Relaxed structures from a DFT study of interstitial C near the interface of amorphous Al2O3 on amorphous InGaZn4O7

They can include metastable forms and reference structures, such as a clean host or a free molecule. Learned potentials proposed many of the starting structures, and made any amorphous part.

A periodic cell (Al104CGa22In22O310Zn88, charge +2), relaxed in HSE06:
547
Lattice="11 11 0 -11 11 0 0 0 25.5228" pbc="T T T"
Zn 3.568 15.437 0.004
O 5.49 14.86 0.123
Zn 0.571 1.37 0.216
O -2.377 7.812 0.177
O -2.377 18.741 0.223
Al -0.306 4.616 0.313
Zn 5.189 8.607 0.342
O -5.503 14.747 0.319
Zn -5.885 8.651 0.364
Zn 2.271 18.055 0.419
Zn -0.403 7.877 0.505
O 7.022 9.675 0.55
O -3.945 9.774 0.549
Zn 0.564 11.414 0.526
Ga -4.344 11.533 0.519
Ga 6.682 11.457 0.484
Al -0.185 15.675 0.467
Zn -0.438 18.93 0.552
Zn 3.515 3.949 0.686
In -3.391 5.865 0.662
O 3.301 8.691 0.667
In -3.394 16.81 0.678
O -7.755 8.911 0.803
O 2.976 5.59 1.445
O -4.964 7.241 1.399
O 6.051 7.153 1.45
Zn 8.627 13.287 1.415
O 3.052 16.662 1.408
Zn -2.296 13.269 1.464
O 4.013 12.813 1.609
O -7.152 12.989 1.64
O -0.556 1.57 1.833
O -0.505 12.465 1.811
O -3.233 3.966 2.037
O -0.147 4.517 2.097
In 7.769 8.421 2.137
In -3.23 8.488 2.104
O -4.092 12.348 2.126
O 6.881 12.333 2.087
O -3.131 14.96 2.138
O 0.114 15.425 2.146
O 0.926 18.607 2.125
O 0.761 7.672 2.169
In 5.725 14.177 2.215
Zn -6.48 6.536 2.384
Zn 4.451 6.535 2.395
Zn 2.362 8.858 2.446
In -5.134 14.216 2.405
Zn 1.305 5.82 2.509
O -2.407 6.584 2.541
O 1.684 10.729 2.516
O -2.268 17.569 2.578
Zn -8.596 8.96 2.663
Zn 1.503 16.736 2.653
Zn 10.745 10.906 2.824
O -9.311 10.74 2.948
Ga 3.071 11.928 2.932
O -1.452 20.365 2.926
O -1.489 9.401 3.022
Zn -0.214 10.883 3.026
Ga -7.983 12.032 3.034
Zn 0.312 2.846 3.141
Zn 0.399 13.737 3.161
O 4.829 4.867 3.342
O 4.907 15.863 3.281
In -2.096 4.832 3.626
O -7.189 7.914 3.628
O 3.737 7.935 3.586
O -4.067 9.586 3.637
O 6.929 9.563 3.619
Zn -0.493 18.694 3.57
Zn -0.526 7.753 3.65
In -2.035 15.837 3.736
O 2.159 2.521 3.788
O 4.356 10.98 3.817
O -6.613 11.122 3.81
Zn 6.28 11.625 3.83
O 2.23 13.374 3.784
Zn -4.674 11.629 3.886
O 5.511 13.522 4.339
O 1.882 5.538 4.43
Zn 5.23 8.962 4.433
O -5.26 13.54 4.386
Zn -5.684 8.887 4.465
O 2.06 16.432 4.492
Ga -2.404 9.99 4.639
Ga 8.615 10.002 4.566
In 3.511 14.789 4.611
O -0.816 3.417 4.675
In 3.315 3.962 4.7
O -0.757 14.356 4.679
Zn -5.246 5.701 4.835
O 10.242 11.144 4.796
O -0.709 11.158 4.888
Zn -5.281 16.713 4.871
O 0.936 19.367 4.879
O -1.093 6.316 5.039
O 0.856 8.416 4.974
O -0.921 17.242 5.02
Zn 2.55 7.393 5.072
Zn 2.631 18.318 5.103
O -3.433 4.995 5.291
O 7.636 11.401 5.342
O -3.421 16.096 5.327
Zn -10.1 10.278 5.385
O -3.314 11.414 5.399
O -4.667 7.352 5.574
O 6.266 7.392 5.57
Zn 0.838 10.271 5.635
In 0.338 4.85 5.733
Zn -6.768 11.459 5.711
Zn 4.215 11.496 5.689
In 0.457 15.792 5.743
O -2.068 19.553 5.659
O -2.106 8.622 5.816
Ga -2.899 6.845 5.924
Zn 9.395 12.527 5.942
Ga -2.968 17.903 5.946
Zn -1.587 12.571 5.971
O -6.373 15.612 6.106
O 4.659 15.612 6.085
O -5.917 9.748 6.178
O 5.02 9.757 6.201
O -8.612 11.222 6.218
In -4.553 14.214 6.23
In 6.439 14.205 6.19
O 2.401 11.214 6.275
O 1.803 3.614 6.646
In -0.288 18.852 6.596
In -0.332 7.885 6.707
O 1.836 14.565 6.712
O 3.228 7.732 6.852
Zn -4.394 10.814 6.933
Zn 6.583 10.815 6.903
O 3.251 18.747 6.873
Zn 1.528 1.683 7.036
O -5.649 12.453 7.008
O 5.334 12.463 6.998
Zn 1.543 12.667 7.114
O 8.173 13.431 7.151
O -2.802 13.48 7.176
Zn -5.672 8.162 7.267
Zn 5.321 8.155 7.255
O 0.552 6.124 7.448
O 0.674 20.478 7.415
O 0.702 9.465 7.535
Zn -8.249 9.591 7.463
Zn 2.853 9.588 7.472
O 0.582 17.125 7.451
O -0.296 1.478 7.583
O -0.29 12.463 7.631
O -2.247 6.921 7.744
O -2.254 17.963 7.718
Zn 4.683 5.122 7.993
Zn 4.692 16.117 7.967
Zn 2.32 6.797 8.246
O -4.75 15.047 8.215
O 6.258 15.04 8.2
Zn 2.338 17.781 8.249
O 6.742 9.624 8.419
Ga 1.962 3.856 8.516
O -5.391 6.754 8.541
O 5.604 6.759 8.543
O -4.268 9.624 8.45
Zn -1.29 2.849 8.559
Zn -6.764 12.191 8.574
Zn 4.251 12.203 8.592
Zn -1.272 13.865 8.582
Ga 1.984 14.846 8.563
Zn 0.029 21.832 8.635
Zn 0.033 10.847 8.716
Zn -3.985 13.385 8.839
Zn 7.013 13.385 8.827
Zn -3.698 5.622 8.867
O -7.175 10.312 8.921
O -8.441 13.141 8.875
O 2.575 13.132 8.94
Zn -3.692 16.631 8.873
Zn -0.75 5.7 9.007
O 3.855 10.32 8.966
Zn -0.732 16.713 8.986
O 3.106 5.134 9.118
O 3.136 16.13 9.134
In -2.691 8.528 9.169
In 8.314 8.532 9.166
O -2.213 4.458 9.349
O 0.4 3.994 9.436
O 0.405 15.002 9.449
O -2.205 15.479 9.353
O -1.505 10.13 9.728
O 9.506 10.136 9.692
O 2.34 18.764 9.847
O 2.354 7.757 9.861
O -5.313 12.406 9.929
O 5.705 12.411 9.94
Zn 5.692 10.24 10.089
Zn -5.305 10.252 10.104
O -2.425 13.049 10.098
O 8.578 13.043 10.095
O -9.834 10.97 10.236
O -0.54 7.134 10.277
O 1.177 10.97 10.299
O -0.543 18.133 10.277
O -3.46 7.087 10.427
Zn -5.475 7.278 10.401
Zn 5.524 7.278 10.407
O -3.462 18.088 10.419
In -8.154 9.621 10.693
In 2.851 9.617 10.725
Ga 8.566 11.37 10.826
Ga -2.431 11.384 10.855
In -8.861 12.698 10.956
In 2.159 12.694 11.013
Ga -2.562 3.681 11.126
Ga 1.096 7.273 11.076
Ga -2.569 14.682 11.127
Ga 1.096 18.27 11.071
Zn 3.469 5.106 11.233
O -6.242 8.847 11.235
Zn 3.485 16.102 11.246
O 4.764 8.84 11.254
O 7.192 10.345 11.341
O -4.393 14.892 11.35
Zn 0.419 4.4 11.407
Zn -0.216 9.977 11.446
O -3.821 10.383 11.371
Ga -5.601 13.475 11.387
Ga 5.42 13.474 11.404
O 6.621 14.896 11.365
Zn 0.42 15.402 11.413
Zn -0.212 20.974 11.393
O -7.302 14.183 11.491
O 3.723 14.184 11.53
Zn -2.008 6.962 11.74
Zn -2.008 17.95 11.73
O -1.388 4.944 11.848
O -7.525 11.329 11.804
O 3.502 11.321 11.834
O -6.045 6.147 11.949
O 4.943 6.138 11.946
O -1.392 15.939 11.85
O 1.201 19.823 12.046
O 1.714 5.777 12.059
O 1.207 8.812 12.067
O 1.721 16.777 12.05
O 0.73 2.647 12.151
O -1.208 11.438 12.204
O 9.781 11.409 12.185
O 0.743 13.661 12.175
O -1.578 8.656 12.659
O -1.593 19.64 12.654
Zn -4.519 5.308 12.781
Zn -4.535 16.291 12.776
O -2.519 2.649 12.901
O -2.54 13.64 12.887
Zn 4.737 7.845 12.985
Zn -6.267 7.855 12.974
Zn -3.248 9.576 13.026
Zn 7.755 9.58 13.023
Ga -0.803 1.963 13.114
O -5.378 12.635 13.122
O 5.658 12.627 13.135
Ga -0.803 12.994 13.149
Al -6.892 11.542 13.405
Al 4.141 11.546 13.43
O -2.99 6.244 13.617
O -3.01 17.221 13.616
Zn 0.027 8.584 13.72
Zn 0.024 19.582 13.693
Zn -1.321 5.301 13.805
Zn -1.332 16.286 13.801
O 3.02 7.546 13.891
O 3.008 18.541 13.873
Al 2.026 6.084 14.031
Al 2.016 17.077 14.028
Zn 1.565 2.71 14.148
O -4.659 8.328 14.091
O 6.334 8.307 14.122
Ga -3.888 13.411 14.103
Ga 7.126 13.434 14.116
Zn -6.696 14.254 14.06
Zn 4.318 14.273 14.078
O 2.744 4.448 14.241
Zn 1.589 13.688 14.161
O 2.731 15.438 14.237
O 0.23 17.666 14.22
O 0.252 6.68 14.263
O -6.773 9.991 14.308
O 4.235 9.995 14.34
O -7.819 12.665 14.284
O 3.216 12.673 14.303
O -4.821 15.057 14.337
O 6.19 15.074 14.339
O 0.19 1.268 14.432
O -0.417 3.771 14.39
O 0.216 12.259 14.435
O -0.472 14.722 14.383
O -3.787 10.638 14.6
O 7.22 10.617 14.61
O 1.239 20.64 14.837
Al -8.142 8.936 14.921
Al 2.862 8.94 14.944
O 1.247 9.645 14.855
Al -3.439 7.322 14.972
Al -3.431 18.305 14.964
Al -5.214 9.76 15.229
Al 5.79 9.759 15.251
Al -10.634 11.01 15.553
Al 0.379 11.019 15.577
O -1.991 7.86 15.846
O -3.199 12.885 15.751
O 7.806 12.882 15.763
O -1.968 18.826 15.826
O 4.39 5.7 16.019
O 1.877 6.033 16.012
O -1.277 10.441 15.964
O 9.722 10.415 15.951
Al -2.87 11.181 15.965
Al 8.136 11.176 15.971
O 4.347 16.704 16.013
O 1.826 17.016 15.99
Al 0.189 17.692 16.038
Al -0.217 3.805 16.106
Al 0.239 6.717 16.081
Al -0.25 14.758 16.098
Al 2.964 15.453 16.149
Al -5.105 15.742 16.052
Al 5.896 15.783 16.057
Al 2.993 4.437 16.152
O -4.192 6.38 16.227
O -6.429 14.237 16.158
O 4.598 14.259 16.169
O 1.51 3.276 16.265
O 1.492 14.276 16.27
O -4.085 17.331 16.279
O -5.686 11.148 16.522
O -0.927 16.411 16.536
O -0.869 5.448 16.602
O -7.811 8.446 16.568
O 3.182 8.435 16.591
O 5.346 11.172 16.55
O -4.655 8.898 16.681
O 6.316 8.883 16.701
Al -1.273 19.953 16.946
O -3.595 4.166 16.97
Al -1.275 8.978 16.96
O -3.638 15.118 16.979
O 0.32 19.169 17.046
O 0.326 8.211 17.065
O -10.121 11.551 17.063
O 0.916 11.56 17.079
Al -6.197 12.75 17.078
Al 4.843 12.788 17.108
O -1.149 2.919 17.227
O -1.147 13.842 17.23
Al 3.485 6.53 17.362
Al -2.533 16.424 17.412
Al 3.522 17.504 17.41
Al 1.604 2.006 17.519
Al -2.431 5.362 17.542
Al 1.618 13.025 17.547
Al -3.044 13.515 17.514
Al 7.976 13.547 17.503
O -3.274 11.024 17.713
O 7.759 10.964 17.708
Al -4.561 7.46 17.778
Al 6.429 7.494 17.818
Al 1.914 8.682 17.823
Al 1.909 19.654 17.772
O 3.097 4.741 17.936
Al -4.931 10.235 17.937
O -7.742 12.495 17.931
O 3.083 15.745 17.936
Al 6.095 10.246 17.963
O 3.289 12.554 17.953
O -4.864 13.277 18.175
O 6.179 13.337 18.203
O -5.97 6.592 18.44
O 4.985 6.668 18.432
O -3.203 6.601 18.558
O 2.37 7.196 18.586
O -3.16 17.666 18.571
O 2.432 18.24 18.613
O -1.51 9.457 18.664
O -1.552 20.324 18.662
O -8.903 10.004 18.843
O 2.204 10.057 18.839
O 1.082 2.941 18.915
O 1.082 13.971 18.941
O 8.814 12.871 19.03
O -1.875 15.578 19
Al -0.811 3.068 19.085
O -1.839 4.571 19.106
O -4.956 8.834 19.07
O 6.088 8.843 19.11
O -2.215 12.912 19.095
Al -0.818 14.099 19.07
Al 8.96 11.105 19.212
Al -2.071 11.15 19.219
Al -7.752 11.286 19.233
Al 3.329 11.343 19.246
O -5.982 11.076 19.286
O 5.085 11.12 19.291
Al 2.465 4.189 19.46
Al 2.533 15.217 19.492
Al -5.352 14.082 19.635
Al 5.742 14.115 19.702
O -4.659 15.702 19.836
O -4.549 4.703 20.046
O 1.092 5.294 20.037
Al 5.114 5.95 20.031
Al -0.986 8.518 20.046
O 1.165 16.372 20.007
Al -2.933 16.541 20.018
Al -1.133 19.271 20.007
Al -2.819 5.645 20.141
Al -5.793 5.956 20.075
O 0.738 8.44 20.148
O -7.118 14.095 20.089
O 3.949 14.119 20.116
O 0.61 19.334 20.205
Al 1.994 6.954 20.283
O 10.624 11.233 20.27
O -0.309 11.289 20.282
Al 2.043 18.012 20.319
Al -9.928 10.095 20.424
Al 1.192 10.171 20.43
O -1.646 7.007 20.46
Al -5.927 8.662 20.541
O -3.254 10.838 20.544
O 7.764 10.888 20.521
O 3.52 5.573 20.608
Al 5.103 8.624 20.562
O 3.59 16.594 20.629
O -1.776 17.736 20.736
Al -4.929 11.342 20.76
O -8.613 11.366 20.786
O 2.498 11.394 20.814
Al 6.109 11.351 20.791
O -0.49 3.012 20.928
O 3.37 8.302 20.906
O -7.662 8.375 20.947
O -0.488 14.122 20.954
O -5.128 13.061 21.076
O 5.91 13.063 21.124
O 5.878 7.097 21.2
O -5.119 7.182 21.182
Al 0.567 15.479 21.343
Al 0.514 4.371 21.396
O -1.709 20.096 21.478
O -1.474 9.213 21.62
O -5.681 10.009 21.638
O 5.359 9.987 21.627
Al -0.259 12.495 21.636
Al -0.234 1.426 21.667
Al -6.753 13.626 21.808
Al 4.306 13.62 21.836
O -3.173 15.703 21.817
O 2.119 3.798 22.027
O -2.68 5.599 22.015
O 2.134 14.84 22.008
O 1.798 6.671 22.077
O 1.906 17.723 22.13
Al -1.98 7.333 22.17
Al -2.586 10.493 22.194
Al 8.425 10.525 22.16
Al -1.827 18.507 22.312
O -10.136 10.138 22.401
O 0.993 10.058 22.392
Al 3.211 5.336 22.461
O -1.79 12.197 22.503
Al 3.299 16.366 22.488
Al 2.972 8.069 22.649
Al -8.662 11.341 22.573
Al 2.366 11.322 22.617
O 9.277 12.107 22.559
Al -7.956 8.1 22.733
C -2.865 14.977 22.741
O -7.047 12.169 22.763
O 3.957 12.189 22.827
O -6.39 15.089 22.787
O 4.704 15.075 22.818
O -0.202 16.214 22.756
O 1.086 1.654 22.931
O -0.284 4.869 22.915
O 1.084 12.644 22.854
O -3.349 7.998 23.012
O -4.139 11.261 23.039
O 6.88 11.318 22.983
O -6.745 6.84 23.147
Al 5.961 7.11 23.11
Al -4.991 7.239 23.079
O 4.173 6.814 23.152
O -3.272 18.521 23.191
Al -2.09 4.63 23.329
O -0.59 7.541 23.275
O -3.838 14.242 23.34
O -0.432 18.683 23.33
Al -0.35 9.332 23.375
O 3.368 9.771 23.395
Al 5.141 10.529 23.35
Al -5.908 10.558 23.366
O 7.557 14.38 23.394
O -7.731 9.875 23.453
Al 7.92 12.661 23.549
Al 0.749 6.371 23.591
Al -3.112 12.558 23.595
Al 0.919 17.474 23.648
Al -0.293 20.429 23.572
Al 1.685 14.239 23.698
Al 1.674 3.314 23.77
O 8.956 9.84 23.805
Al -1.183 15.204 23.769
O -1.973 10.007 23.885
O 2.209 5.151 24.03
O 5.875 8.802 24.014
Al 6.044 15.229 23.991
O 1.908 7.882 24.131
O -5.245 8.884 24.086
O 2.305 16.129 24.059
O -4.426 5.885 24.205
Al -5.289 15.196 24.157
O 2.012 18.929 24.242
O -4.642 16.783 24.334
Al 7.733 8.778 24.554
Al -3.245 8.936 24.556
O -7.923 13.812 24.741
O 0.154 14.444 24.683
Al 2.266 9.469 24.918
O 2.89 13.766 24.857
Al -8.813 9.615 25.028
O 5.106 11.378 25.034
O 0.437 3.198 25.102
O -1.921 4.766 25.107
O 0.373 9.594 25.142
O -5.925 11.437 25.074
O 2.306 11.24 25.235
O 0.352 20.603 25.226
O 8.06 12.436 25.265
O -2.971 12.548 25.295
O -1.85 15.71 25.324
O 0.372 6.172 25.399
Zn 2.57 6.604 25.425
O -8.806 11.377 25.408
O 0.383 17.216 25.41
Al 3.664 12.348 25.45
Al -7.361 12.363 25.49
